{"formula": "GdTiO3", "sg": "Pnma, #62", "xc": "r2SCAN+U", "gadolinium phonon band centre [cm^-1]": 126, "titanium phonon band centre [cm^-1]": 304, "oxygen phonon band centre [cm^-1]": 399}
{"formula": "RbFe2F6", "sg": "Pnma", "xc": "r2SCAN+U", "rubidium phonon band centre [cm^-1]": 63, "iron phonon band centre [cm^-1]": 245, "fluorine phonon band centre [cm^-1]": 277}
{"formula": "MnGe", "sg": "P213, #198", "xc": "r²SCAN", "manganese phonon band centre [cm^-1]": 182, "germanium phonon band centre [cm^-1]": 150}
{"formula": "Mg2ZnRuO6", "sg": "R3, #146", "xc": "r²SCAN", "magnesium phonon band centre [cm^-1]": 314, "zinc phonon band centre [cm^-1]": 165, "ruthenium phonon band centre [cm^-1]": 259, "oxygen phonon band centre [cm^-1]": 427}
{"formula": "Zn2GaPN4", "sg": "I-4, #82", "xc": "r²SCAN", "zinc phonon band centre [cm^-1]": 190, "gallium phonon band centre [cm^-1]": 245, "phosphorus phonon band centre [cm^-1]": 561, "nitrogen phonon band centre [cm^-1]": 627}
{"formula": "Mg2SnSiAs4", "sg": "I-4", "xc": "r2SCAN+rVV10", "magnesium phonon band centre [cm^-1]": 244, "tin phonon band centre [cm^-1]": 136, "silicon phonon band centre [cm^-1]": 336, "arsenic phonon band centre [cm^-1]": 164}
{"formula": "AuAlTe", "sg": "C2/m, #12", "xc": "r2SCAN+rVV10", "phonon band centre [cm^-1]": 157, "ΘD from the first moment of the phonon DOS [K]": 302, "largest phonon DOS gap [cm^-1]": 101, "zero-point energy correction [meV per atom]": 29.3, "gravimetric heat capacity at constant volume (298 K) [J g⁻¹ K⁻¹]": 0.199}
{"formula": "MoPO4", "sg": "Cmcm, #63", "xc": "r2SCAN+U", "molybdenum phonon band centre [cm^-1]": 221, "phosphorus phonon band centre [cm^-1]": 647, "oxygen phonon band centre [cm^-1]": 531}
{"formula": "AgMnF6", "sg": "P-1, #2", "xc": "r2SCAN+U", "silver phonon band centre [cm^-1]": 141, "manganese phonon band centre [cm^-1]": 372, "fluorine phonon band centre [cm^-1]": 314}
{"formula": "Ca3Si2O7", "sg": "P21/c", "xc": "r²SCAN", "calcium phonon band centre [cm^-1]": 217, "silicon phonon band centre [cm^-1]": 594, "oxygen phonon band centre [cm^-1]": 472}
{"formula": "Ge2S3", "sg": "Pnma, #62", "xc": "r2SCAN+rVV10", "germanium phonon band centre [cm^-1]": 154, "sulfur phonon band centre [cm^-1]": 249}
{"formula": "Sb2AsSe2", "sg": "C2/m, #12", "xc": "r2SCAN+rVV10", "antimony phonon band centre [cm^-1]": 103, "arsenic phonon band centre [cm^-1]": 156, "selenium phonon band centre [cm^-1]": 130}
{"formula": "Ni2HfSnO6", "sg": "R3, #146", "xc": "r2SCAN+U", "nickel phonon band centre [cm^-1]": 222, "hafnium phonon band centre [cm^-1]": 156, "tin phonon band centre [cm^-1]": 214, "oxygen phonon band centre [cm^-1]": 453}
{"formula": "K2ZnP2O7", "sg": "P42/mnm, #136", "xc": "r²SCAN", "potassium phonon band centre [cm^-1]": 136, "zinc phonon band centre [cm^-1]": 185, "phosphorus phonon band centre [cm^-1]": 632, "oxygen phonon band centre [cm^-1]": 505}
{"formula": "Ge8Te7Se", "sg": "R3m", "xc": "r2SCAN+rVV10", "germanium phonon band centre [cm^-1]": 115, "tellurium phonon band centre [cm^-1]": 97, "selenium phonon band centre [cm^-1]": 116}
{"formula": "Sr4Mg6F19", "sg": "I23, #197", "xc": "r²SCAN", "strontium phonon band centre [cm^-1]": 103, "magnesium phonon band centre [cm^-1]": 357, "fluorine phonon band centre [cm^-1]": 265}
{"formula": "TaMnFeSn", "sg": "F-43m, #216", "xc": "r²SCAN", "tantalum phonon band centre [cm^-1]": 121, "manganese phonon band centre [cm^-1]": 211, "iron phonon band centre [cm^-1]": 192, "tin phonon band centre [cm^-1]": 151}
{"formula": "CuFe2Rh3S8", "sg": "R3m", "xc": "r²SCAN", "copper phonon band centre [cm^-1]": 144, "iron phonon band centre [cm^-1]": 184, "rhodium phonon band centre [cm^-1]": 185, "sulfur phonon band centre [cm^-1]": 287}
{"formula": "CdCl2-type CoCl2", "xc": "r2SCAN+U+rVV10", "cobalt phonon band centre [cm^-1]": 160, "chlorine phonon band centre [cm^-1]": 195}
{"formula": "Cu2SnS3", "sg": "Cmc21", "xc": "r²SCAN", "phonon band centre [cm^-1]": 188, "ΘD from the first moment of the phonon DOS [K]": 360, "largest phonon DOS gap [cm^-1]": 81, "zero-point energy correction [meV per atom]": 34.9, "gravimetric heat capacity at constant volume (298 K) [J g⁻¹ K⁻¹]": 0.402, "expt.": "Cu2SnS3 (phase not stated): Debye temperature = 214 K"}
{"formula": "LaGaTe2", "sg": "P21/m, #11", "xc": "r2SCAN+rVV10", "lanthanum phonon band centre [cm^-1]": 103, "gallium phonon band centre [cm^-1]": 101, "tellurium phonon band centre [cm^-1]": 97}
{"formula": "ScAsO3", "sg": "C2/c", "xc": "r²SCAN", "scandium phonon band centre [cm^-1]": 267, "arsenic phonon band centre [cm^-1]": 231, "oxygen phonon band centre [cm^-1]": 428}
{"formula": "Al2TiBr8", "sg": "Pnnm, #58", "xc": "r2SCAN+U+rVV10", "aluminum phonon band centre [cm^-1]": 338, "titanium phonon band centre [cm^-1]": 181, "bromine phonon band centre [cm^-1]": 107}
{"formula": "BaAgBi", "sg": "P63/mmc, #194", "xc": "r2SCAN+rVV10", "barium phonon band centre [cm^-1]": 77, "silver phonon band centre [cm^-1]": 85, "bismuth phonon band centre [cm^-1]": 75}
{"formula": "In2AlAs3", "sg": "I-4m2", "xc": "r2SCAN+rVV10", "indium phonon band centre [cm^-1]": 124, "aluminum phonon band centre [cm^-1]": 286, "arsenic phonon band centre [cm^-1]": 175}
{"formula": "Sc5SiS4", "sg": "I4/m", "xc": "r²SCAN", "scandium phonon band centre [cm^-1]": 189, "silicon phonon band centre [cm^-1]": 329, "sulfur phonon band centre [cm^-1]": 258}
{"formula": "Na2MgCl4", "sg": "Pbam", "xc": "r²SCAN", "sodium phonon band centre [cm^-1]": 144, "magnesium phonon band centre [cm^-1]": 230, "chlorine phonon band centre [cm^-1]": 158}
{"formula": "monoclinic Sr2CaWO6", "xc": "r²SCAN", "strontium phonon band centre [cm^-1]": 129, "calcium phonon band centre [cm^-1]": 261, "tungsten phonon band centre [cm^-1]": 189, "oxygen phonon band centre [cm^-1]": 408}
{"formula": "Ag2In2Te3Se", "sg": "C2, #5", "xc": "r2SCAN+rVV10", "silver phonon band centre [cm^-1]": 77, "indium phonon band centre [cm^-1]": 116, "tellurium phonon band centre [cm^-1]": 109, "selenium phonon band centre [cm^-1]": 144}
{"formula": "pyroxene CaMnGe2O6", "xc": "r2SCAN+U", "calcium phonon band centre [cm^-1]": 205, "manganese phonon band centre [cm^-1]": 198, "germanium phonon band centre [cm^-1]": 294, "oxygen phonon band centre [cm^-1]": 452}
{"formula": "Ca3SeS2", "sg": "P-3m1, #164", "xc": "r²SCAN", "calcium phonon band centre [cm^-1]": 182, "selenium phonon band centre [cm^-1]": 135, "sulfur phonon band centre [cm^-1]": 210}
{"formula": "CsRb2SiF7", "sg": "P4/mbm, #127", "xc": "r²SCAN", "cesium phonon band centre [cm^-1]": 64, "rubidium phonon band centre [cm^-1]": 83, "silicon phonon band centre [cm^-1]": 562, "fluorine phonon band centre [cm^-1]": 311}